MoSnS2Se2 (C2/m) by r2SCAN+rVV10 -> Mo-site bond length averaged over the 6 nearest neighbours 2.508 Å
MoVPt2Se8 (P2/m) by r2SCAN+rVV10 -> Mo-site bond length averaged over the 6 nearest neighbours 2.580 Å